Computed values

Formula & Space group & Functional & Remark & Energy of mixing from Ga4AlAsP4 and Ga4InAsP4 in the Imm2 structure [meV/atom] \\
\hline
Ga8AlInAs2P8 & C2 & SOGGA & doubtful: it includes the strain energy of another functional's geometry & -0.771 \\